* B2 Co1 Fe3 (Fmm2): SevenNet-l3i5 (machine-learned potential) cell volume per atom 9.0 Å^3/atom
* Ba2 O4 Y1 (I4/mmm): PBEsol (remark: without LO-TO splitting) highest phonon wavenumber at q = 0 (without LO–TO splitting) 536 cm-1
* Lu1 O6 Sc1 Y2 (P3m1): PBEsol lowest ω_opt(Γ) (< 0 if imaginary) 75.78 cm-1, mean electronic dielectric constant ε∞ 4.710, directionally averaged long-wavelength refractive index 2.170, refractive index difference ne − no -0.053
* B19 WIr (Pmma): HSE12+SOC calculated bandgap 0.00 eV
* Al1 Ba2 Ca1 (P4/mmm): MACE-MPA-0 (machine-learned potential) elastic constant C44 13.93 GPa, Poisson's ratio (Hill) 0.242, longitudinal sound velocity vl (polycrystalline) 3.062 km s⁻¹, vt (polycrystal) 1.785 km s⁻¹, Debye temperature from elastic constants 167.6 K
* Sc3WZn2 (P4/mmm): LDA electronic DOS in a window of about ±0.4 eV centered on the Fermi energy 1.128 states/eV per atom
* Ge1 Li1 P1 (R3m): PBEsol E_f -0.33 eV per atom
* Al3NAs2 (I-4m2), +4.5% biaxial strain in the (001) plane, other dimensions held: PET-MAD-S 1.6+D3(BJ) (machine-learned potential) E_strained − E_unstrained 44.33 meV per atom, average in-plane stress (tensile positive) 8.340 GPa
* Ag1 Cs1 F6 Fr1 Ga1 (F-43m): PBEsol E_f -2.41 eV per atom
* B1 tantalum monocarbide, +3% strain applied along the [110] axis: HSEsol electronic DOS in a window of about ±0.2 eV centered on the Fermi energy 0.253 states/eV per atom, mean Fermi speed 11.70 10⁵ m/s, uniaxial normal stress (compression negative) 15.60 GPa
* TaRhCoZn (I-4m2): optB86b-vdW E_f -0.39 eV per atom
* In1 O3 Sb1 (R3m), under 1.5 GPa: HSE06+BSE electron–hole binding energy of the lowest direct excitonic state 0.385 eV, optical gap (lowest bright exciton) 4.710 eV, RI at 589 nm (incl. excitons) 2.197
* Ba1 O8 P2 Si1 (C2/m), -1% strain applied along the [010] axis: PET-OMAD-S+D3(BJ) (machine-learned potential) cell volume per atom 12.2 Å^3/atom
* Bi1 La1 O6 Zr1 (P312), with the lattice vectors of LaZrSbO6: DD-RSH-CAM calculated Eg^dir 5.056 eV
* Cd1 S1 Se5 Zn5 (Cm): r²SCAN cell volume per atom 23.1 Å^3/atom
* Ir3 Ti4 V1 (I4/mmm): PET-OMat-S (machine-learned potential) bulk modulus B0 200 GPa